Calculated properties

WC run on rhombohedral Y2BiSbO6 (R3) (remark: doubtful: it includes the strain energy of another functional's geometry) finished: formation energy = -2.42 eV/atom
HSE06 hybrid DFT run on trigonal RuRhCoAl3 (P3m1) (remark: doubtful: it includes the strain energy of another functional's geometry) finished: formation energy = -0.94 eV/atom
HSE06 hybrid DFT run on Cs3Au2Br (P4/mmm) finished: formation energy = -0.82 eV/atom
TM run on tetragonal NaPoSe2 (I41/amd) (remark: doubtful: it includes the strain energy of another functional's geometry) finished: formation energy = -0.56 eV/atom
HSE06 hybrid DFT run on tetragonal SrRhAuGa2 (P4/nmm) (remark: doubtful: it includes the strain energy of another functional's geometry) finished: formation energy = -0.73 eV/atom
SevenNet-l3i5 (machine-learned potential) run on trigonal ordered Ga0.75Al0.25P0.25Sb0.75 (P3m1) finished: formation energy = -0.20 eV/atom
SevenNet-l3i5 (machine-learned potential) run on monoclinic PbMgAsO4F (C2/c) finished: formation energy = -1.95 eV/atom
SevenNet-0 (machine-learned potential) run on cubic Cr23C6 (Fm-3m) finished: formation energy = -0.21 eV/atom; vs measured: formation enthalpy -328.4 kJ/mol (cubic, 298 K)
r2SCAN meta-GGA run on trigonal SnGeSiO6 (P312) finished: formation energy = -2.21 eV/atom
HSE06 hybrid DFT run on Ti3Pt5 (P4/mmm) (remark: doubtful: it includes the strain energy of another functional's geometry) finished: formation energy = -1.07 eV/atom
PET-MAD-S 1.6 (machine-learned potential) run on monoclinic La5TlSeS3 (Cm) finished: formation energy = -1.99 eV/atom
HSE06 hybrid DFT run on MgPt5Ag2 (I4/mmm) (remark: doubtful: it includes the strain energy of another functional's geometry) finished: formation energy = -0.33 eV/atom
optPBE-vdW run on tetragonal Y4HfN5 (I4/m) (remark: doubtful: it includes the strain energy of another functional's geometry) finished: formation energy = -1.93 eV/atom
MACE-MPA-0+D3(BJ) (machine-learned potential) run on orthorhombic BiGaO3 (Pmc21) finished: formation energy = -1.76 eV/atom
N12 run on rhombohedral ZnAlAsS (R3m) (remark: doubtful: it includes the strain energy of another functional's geometry) finished: formation energy = -0.54 eV/atom
rMS-RPBEl run on ScBi2Se4Cl (C2/m) (remark: doubtful: it includes the strain energy of another functional's geometry) finished: formation energy = -0.77 eV/atom